With HSE06, we obtain for BaScAuTe3 [Cmcm] a calculated electronic band gap of 0.8 eV.